polar orthorhombic (Pca21) HfO2 with Ce on 6.25% of the cation sites (epitaxially strained to the (111) plane of the polar phase at -1% biaxial strain, in its own lowest-energy orientation, single Hf30Ce2O64 SQS) was studied in r²SCAN+rVV10, where its volume per cation equals 33.25 Å^3 and its average biaxial film stress σf (compressive negative) equals -3.8 GPa.

Within r²SCAN+rVV10, SiMe3(OMe) adsorbed on Si(100)-(2×1), with one H on each dimer atom (molecular adsorbate, areal density 0.85 nm⁻²) is found to have an adsorbate charge state from Bader charge analysis (net charge, electron gain negative) of -0.01 e and a ΔE_vac on adsorption of -0.11 eV.

the first intermediate in the aqueous cleavage of the Si-Ge bond of Si(OSiH3)(GeH3)2-GeH3 (a cluster model of SiGe under its native oxide) by F⁻ (3 further explicit waters, etchant at 1 mol/L, associative path; at this point: adduct) was studied in ωB97M-V/SMD//B3LYP-D4, where its Si-Ge WBO (bond to leaving group) equals 0.92, its intrinsic atomic orbital (IAO) charge on the Si center equals 0.86 e, its net atomic charge of the leaving Ge from IAO population analysis equals 0.16 e and its Wiberg bond order of the new Si–F bond equals 0.35.

the gas-phase reaction TaI5 + NH3 → TaI4(NH2) + HI was studied in ωB97M(2)//PBE0-D3(BJ) (remark: not checked against measurements), where its reaction enthalpy change, ΔH_rxn (298 K) equals 21.3 kJ mol⁻¹.

Within B2GP-PLYP-D3(BJ)//ωB97X-D3(BJ), the gas-phase dissociative electron attachment e⁻ + ZnMe(NC4H8) → Zn(NC4H8) + CH3⁻ (ligand: pyrrolidino) (remark: not checked against measurements) is found to have a thermochemical threshold Eth(0 K) of 3.20 eV.

CH2C(CH)CH2* → CH2C(C)CH2* + H* on the Si-terminated tetragonal MoSi2(112) surface was studied in optB88-vdW//rev-vdW-DF2 (remark: not checked against measurements), where its surface reaction energy ΔE, each adsorbate in its own cell equals -0.13 eV.

An O atom (bonded to 4 In; 2.34 Å from the defect) at an O vacancy holding one H (charge -1; as H on metal; the missing O was bonded to 2 In and 1 Zn; nearest metals In at 1.7 Å, In at 2.1 Å, Zn at 2.1 Å, In at 3.4 Å and In at 3.5 Å) in In-Ga-Zn oxide (amorphous, 4:2:3 metal atomic ratio) was studied in HSE06 on r²SCAN geometries (remark: such values missed their lab check; a learned potential made the glass; metals trap two of the electrons, and in HSE06 such forms are almost never as stable as charge +1), where its nuclear quadrupole coupling constant C_Q of ¹⁷O equals -1.66 MHz.

Within DD-RSH-CAM, a ruthenium-for-aluminum substitution in Y3Al5O12 garnet (lattice site of multiplicity 16 and Wyckoff letter a, bonded to 6 O, bond lengths averaging 1.92 Å) (remark: less sure for a partly filled d or f shell; the carriers may be the host's own; a charge may not be stable; the host's gap may be too wide) is found to have a (+3/+2) CTL above the VBM of 1.35 eV and a (+3/+2) CTL below the CBM of 6.73 eV.

Within transition-state theory on r²SCAN+rVV10, MoO2Cl2 adsorbed on a full inhibitor layer of butylphosphonic acid (bound by BuPO3H2 + OH* → PC4H10O3* + H2O; 0.7 per nm²) on methylated amorphous SiO2 with 2.8 Si-CH3/nm² and 1.4 OH/nm² (model of SiOCH) (1.45 nm² periodic slab model) (remark: not checked against measurements; one patch of a glass that a learned potential made; the slab may have a lower form; with estimated vibrations) is found to have an Arrhenius activation energy of molecular desorption at 400 °C of 0.77 eV, a log10(ν_des / s⁻¹) for desorption of the intact molecule at 400 °C of 17.3, a log10 of the molecular desorption rate constant in s⁻¹ at 250 °C of 9.8, a log10 of the molecular desorption rate constant in s⁻¹ at 400 °C of 11.5 and a log10 of the molecular desorption rate constant in s⁻¹ at 550 °C of 12.6.

tungsten in place of an molybdenum atom in amorphous MoN (mean value over the sites sampled) was studied in DFT-r2SCAN (remark: a learned potential made the glass), where its Bader partial charge of tungsten equals 1.55 e, its W Bader volume equals 12.5 Å^3, its local magnetic moment of W equals 0.0 Bohr magnetons and its nearest-neighbour distance from W equals 2.01 Å.

the anatase polymorph of TiO2 with 2 O-site vacancies and substitution of 4 Ti by Sc per 8 formula units (energetically most favorable arrangement found, stress-free (C2/m), referred to the ideal anatase cell with a ≤ b) was studied in r²SCAN+rVV10 (remark: not checked against measurements; the anatase cell is partly reconstructed), where its lattice constant a equals 3.550 Å, its unit-cell edge length b equals 3.940 Å, its c lattice parameter equals 10.515 Å, its V_cell/Z equals 35.67 Å^3 and its maximum deviation of the cell angles from 90° equals 13.6 degrees.

Within DFT-PBEsol, wurtzite-structure Al0.75Sc0.25N with 8.33% of its cation sites occupied by Ga ((0001) film, equibiaxial strain -3%, one SQS realization, cell contents Al32Sc12Ga4N48) (remark: not checked against measurements) is found to have a κ⊥ (static, perpendicular to c, fixed strain) of 9.47 and a κ33 (static, fixed strain) of 11.28.

Within r²SCAN+rVV10, 2H-MoSe2:Ta (P63/mmc, [Ta] = 3.2×10²⁰ cm⁻³, 2% of Mo sites) (bulk layered crystal, periodic array of neutral dopants, at the undoped r2SCAN+rVV10 lattice, site symmetry -6m2) (remark: not checked against measurements) is found to have a mean NN distance dNN of Ta of 2.563 Å, a shift of Ta away from its nominal lattice site of 0.00 Å and a mean NN distance dNN of the replaced atom (undoped host) of 2.530 Å.

Within ωB97M-V//PBE0-D3(BJ), the gas-phase reaction Si(tBu)(NMe2)3 → SiH(NMe2)3 + Me2C=CH2 (remark: not checked against measurements) is found to have a ΔH^‡(298 K), single step of 359.0 kJ mol⁻¹, a Gibbs activation energy of the one-step reaction at 298 K and 1 bar of 363 kJ mol⁻¹, a Gibbs activation energy of the one-step reaction at 500 K and 1 bar of 367 kJ mol⁻¹ and a Gibbs activation energy of the one-step reaction at 700 K and 1 bar of 370 kJ mol⁻¹.

Within r²SCAN+rVV10, HfCl4 adsorbed on clean (100)-oriented TiC surface (1.21 nm² periodic slab model) is found to have a dipole moment change per cell upon adsorption (positive end outward = positive) of -0.34 e Å, a change in work function upon adsorption of 0.54 eV, a ZPE correction to E_ads of 0.04 eV and an entropy of adsorption in the harmonic approximation at 250 °C and 1 bar of -200 J/(mol K).

Within r²SCAN+rVV10, Nb(NtBu)(NEt2)3 adsorbed on hydroxylated α-Al2O3(0001), with 15.3 bridging OH per nm² (molecular adsorbate, areal density 0.73 nm⁻²) (remark: not checked against measurements) is found to have a binding energy to the surface (negative if bound) of -1.23 eV.

Within r²SCAN-D4/SMD//B3LYP-D4, the aqueous-phase water attack that cleaves the Si-O bond of a low-k carbon-doped oxide model (the Si(CH3)2(OH)-OSi(OH)3 cluster) (competing associative path, not the lowest found, 3 extra explicit waters, pure water) (remark: this method missed its lab check) is found to have a ΔG‡ at 25 °C (maximum rise in G from the reactants or any prior minimum) of 123.9 kJ mol⁻¹.

Within scalar-relativistic r²SCAN, an isolated neutral Se–Re atom pair (lowest-energy state found, classical scattering from the repulsive branch, Re incident on Se at rest, as a function of laboratory energy) (remark: not checked against measurements) is found to have a nuclear stopping cross-section Sn(E) at E = 336 eV of 669 eV Å², a nuclear stopping cross-section Sn(E) at E = 1007 eV of 1300 eV Å², a nuclear stopping cross-section Sn(E) at E = 3358 eV of 2450 eV Å² and a nuclear stopping cross-section Sn(E) at E = 10074 eV of 4110 eV Å².

the loss of one H atom from adsorbed AlHF2 to the Ru(0001) surface, leaving AlF2* and H* was studied in RPBE//rev-vdW-DF2 (remark: this method puts whole depositions too far uphill), where its surface reaction energy ΔE, each adsorbate in its own cell equals 0.01 eV.

Within r²SCAN+rVV10, polar o-Hf0.5Zr0.5O2 with 6.25% of the cations replaced by Sc and 1.56% of the O sites left vacant as compensation ((111) film, -2% biaxial strain, one Hf15Zr15Sc2O63 SQS, lowest-barrier unconstrained switching path found, 32 f.u.) (remark: not checked against measurements) is found to have a polarisation switching barrier of 29.1 meV per formula unit.

the gas-phase dissociative electron attachment e⁻ + Ge(NHMe)4 → Ge(NHMe)3⁻ + NHMe was studied in ωB97M-V//ωB97X-D3(BJ) (remark: not checked against measurements), where its thermochemical threshold Eth(0 K) equals 1.76 eV.

Within B2GP-PLYP-D3(BJ)//ωB97X-D3(BJ), dissociative ionization of gaseous HfH3(SH) by electron impact to give HfH3 + SH⁺ + 2 e⁻ (remark: not checked against measurements) is found to have a thermochemical threshold Eth(0 K) of 14.66 eV.

Within ωB97M-V/SMD//B3LYP-D4, the intermediate in the aqueous cleavage of the Si-Si bond of SiH3-SiH3 (a cluster model of silicon) by water (3 further explicit waters, in pure water, direct path with no adduct; at this point: with the bond broken and a new group on the center) is found to have an intrinsic atomic orbital (IAO) charge on the Si center of 1.02 e, a net atomic charge of the leaving Si from IAO population analysis of -0.18 e and a Wiberg bond order of the new Si–O bond of 0.74.

Within a collision-limit estimate on ωB97M-V//PBE0-D3(BJ), the gas-phase reaction ReO3(OH) → ReO3 + OH (remark: not checked against measurements) is found to have a log10 of the upper limit to the high-pressure-limit rate constant (s⁻¹) at 200 °C of -29.7, a log10 of the upper limit to the high-pressure-limit rate constant (s⁻¹) at 300 °C of -21.5 and a log10 of the upper limit to the high-pressure-limit rate constant (s⁻¹) at 400 °C of -15.7.